Calculated properties

the surface reaction of acac ligands with adsorbed N2H4 to adsorbed Hacac and NH2NH on Mo(321) (Hacac: acetylacetone (enol), acac: acetylacetonate) was studied in optB88-vdW//rev-vdW-DF2 (remark: the same calculation in rev-vdW-DF2 missed its lab check), where its activation barrier from the separately adsorbed reactants equals 1.14 eV.
the reaction cyclo[C(C(CH3)2)CH(O)CHC(CH2)CHCH]* + O* → cyclo[C(C(CH2)(CH3))CH(O)CHC(CH2)CHCH]* + OH* on Ru(0001) was studied in r²SCAN+rVV10//rev-vdW-DF2 (remark: the same calculation in rev-vdW-DF2 missed its lab check), where its activation barrier from the separately adsorbed reactants equals 1.08 eV.